{"formula": "wurtzite ZnO(10-10) bearing 11.9 F per nm² after fluorination", "case": "surface Zn atom (bonded to 2 O and 2 F, and to F of the adsorbate; 2.7 Å below the adsorbate-free surface's top heavy atom) beside reacted XeF2 (split into FXe (on O) and F (on Zn)), 0.75 nm⁻² coverage", "xc": "HSE06 ΔSCF on r2SCAN+rVV10 geometries", "remark": "its lab check passed, but had no case like this; the surface is metastable, as it has a lower form; other products may be lower", "Zn 2p3/2 binding energy shift relative to the substrate peak [eV]": 0.72}